First-principles data

When Pd3Cu7 (C2/m) is calculated with DFT (r2SCAN), the E_f is -0.10 eV/atom.